- In₂B₃As₂Sb₃ (Imm2): r2SCAN+SOC density of states within about 0.2 eV of the Fermi energy 0.125 states/eV per atom